Computed values

Sr2NbTiO6 (P4/mmm), under biaxial strain of -0.5% in the (001) plane; AM05+U; density of states within about 0.2 eV of the Fermi level: 0.189 states/eV per atom